First-principles data

Within ωB97M-V/SMD//B3LYP-D4 with no outer waters, the [Cu(C2H4NO2)3]⁻ anion in water (distorted square pyramidal, doublet, ligand bound by 3 amine N and 2 carboxyl O; ligand, in any protonation state: glycinate) is found to have an IAO-derived charge on the copper atom of 1.34 e, a mean intrinsic atomic orbital charge per glycinate ligand of -0.78 e, an IAO charge on the most positive H of 0.339 e and a spin density condensed to the copper atom of 0.69.